DFT-r2SCAN run on MnCd3O4 (Pmmm) (remark: not the ground state) finished: formation energy per atom = -1.39 eV per atom
r²SCAN+SOC run on tetragonal Sc8Zr2LiZn (I4/mmm) finished: formation energy per atom = -0.03 eV per atom
DFT-r2SCAN run on orthorhombic Be2PN3 (Cmc21), -0.75% uniaxial strain along [001] finished: E(ε) − E(0) = 0.790 meV atom⁻¹, uniaxial stress σ (positive in tension) = -4.336 GPa
PBEsol+U+D4 run on orthorhombic CdInNO (Pmc21) finished: theoretical energy gap = 0.00 eV
PET-OMAD-S (machine-learned potential) run on cubic MgYPt2 (Fm-3m) (remark: without LO-TO splitting) finished: top zone-centre optical mode = 245 cm-1
DFT-r2SCAN run on orthorhombic SrAgAsO4 (Cmcm) finished: average electronic part of the relative permittivity = 3.405, n_∞ (orientational average) = 1.845
DFT-PBEsol run on tetragonal BaMgO2 (P4/nmm) finished: formation energy per atom = -2.70 eV per atom
DFT-r2SCAN run on monoclinic SrCa3Pt4Ga2 (C2) finished: average distance between Ca and its 15 nearest neighbours = 3.366 Å, average distance between Sr and its 15 nearest neighbours = 3.375 Å